First-principles data

Within r²SCAN shifted to the HSE06 gap, potassium strontium uranium oxide (K$_{2}$Sr$_{2}$UO$_{6}$) (space group C2/m) is found to have a RI (long-wavelength limit) of 1.75, an optical dielectric constant of 3.06, a real refractive index (589 nm) of 1.78, a long-wavelength refractive-index anisotropy of 0.086, a Δn(589 nm) of 0.094 and a V-number of 35.
Within r²SCAN shifted to the HSE06 gap, calcium scandium indium oxide (Ca$_{2}$ScInO$_{5}$) (space group Cmc2$_{1}$) is found to have a RI (long-wavelength limit) of 1.91, an optical dielectric constant of 3.63, a real refractive index (589 nm) of 1.94, a long-wavelength refractive-index anisotropy of 0.026, a Δn(589 nm) of 0.028 and a V-number of 35.
Within r²SCAN+rVV10 shifted to the HSE06 gap, CdPdH$_{2}$F$_{8}$ (space group C2/m) is found to have a RI (long-wavelength limit) of 1.62, an optical dielectric constant of 2.64, a real refractive index (589 nm) of 1.65, a long-wavelength refractive-index anisotropy of 0.126, a Δn(589 nm) of 0.134 and a V-number of 33.
sodium protactinium niobium nitride (Na$_{4}$Pa$_{3}$NbN$_{8}$) (space group R$\bar{3}$m) was studied in r²SCAN shifted to the HSE06 gap + spin-orbit coupling, where its RI (long-wavelength limit) equals 2.58, its optical dielectric constant equals 6.65, its real refractive index (589 nm) equals 2.81, its long-wavelength refractive-index anisotropy equals 0.547, its Δn(589 nm) equals 0.704 and its threshold energy for direct absorption of 1 per micrometer equals 2.61 eV.
Within r²SCAN shifted to the HSE06 gap, YScO2S (space group P4mm) is found to have a RI (long-wavelength limit) of 2.10, an optical dielectric constant of 4.42, a real refractive index (589 nm) of 2.16, a long-wavelength refractive-index anisotropy of 0.003, a Δn(589 nm) of 0.008 and a V-number of 27.
Within r²SCAN shifted to the HSE06 gap, strontium zinc phosphide (SrZn$_{2}$P$_{2}$) (space group I4/mmm) is found to have a RI (long-wavelength limit) of 3.15, an optical dielectric constant of 9.91, a real refractive index (589 nm) of 3.51, a long-wavelength refractive-index anisotropy of 0.068, a Δn(589 nm) of 0.295 and a threshold energy for direct absorption of 1 per micrometer of 1.54 eV.
KLaZnS3 (space group Pnma) was studied in r²SCAN shifted to the HSE06 gap, where its RI (long-wavelength limit) equals 2.26, its optical dielectric constant equals 5.11, its real refractive index (589 nm) equals 2.37, its long-wavelength refractive-index anisotropy equals 0.045, its Δn(589 nm) equals 0.047 and its V-number equals 15.
CaPdGeO$_{5}$ (space group C2/c) was studied in r²SCAN shifted to the HSE06 gap, where its RI (long-wavelength limit) equals 2.38, its optical dielectric constant equals 5.68, its real refractive index (589 nm) equals 2.86, its long-wavelength refractive-index anisotropy equals 0.048, its Δn(589 nm) equals 0.387 and its threshold energy for direct absorption of 1 per micrometer equals 2.03 eV.
cesium thallium strontium bromide (Cs$_{3}$Tl$_{3}$SrBr$_{8}$) (space group R$\bar{3}$m) was studied in r²SCAN+rVV10 shifted to the HSE06 gap, where its RI (long-wavelength limit) equals 1.79, its optical dielectric constant equals 3.20, its real refractive index (589 nm) equals 1.84, its long-wavelength refractive-index anisotropy equals 0.013, its Δn(589 nm) equals 0.015 and its V-number equals 24.
Within r²SCAN shifted to the HSE06 gap, thorium gold phosphide (ThAu$_{2}$P$_{2}$) (space group P$\bar{3}$m1) is found to have a RI (long-wavelength limit) of 4.68, an optical dielectric constant of 21.9, a real refractive index (589 nm) of 5.21, a long-wavelength refractive-index anisotropy of 0.556, a Δn(589 nm) of 0.384 and a threshold energy for direct absorption of 1 per micrometer of 1.06 eV.
Within r²SCAN+rVV10 shifted to the HSE06 gap, KCuSe (space group Cmcm) is found to have a RI (long-wavelength limit) of 2.12, an optical dielectric constant of 4.49, a real refractive index (589 nm) of 2.34, a long-wavelength refractive-index anisotropy of 0.524, a Δn(589 nm) of 0.886 and a threshold energy for direct absorption of 1 per micrometer of 2.62 eV.
Within r²SCAN+rVV10 shifted to the HSE06 gap, cesium lanthanum plutonium sulfide (Cs$_{3}$LaPu$_{2}$S$_{6}$) (space group C2/m) is found to have a RI (long-wavelength limit) of 2.13, an optical dielectric constant of 4.54, a real refractive index (589 nm) of 2.24, a long-wavelength refractive-index anisotropy of 0.146, a Δn(589 nm) of 0.215 and a threshold energy for direct absorption of 1 per micrometer of 2.59 eV.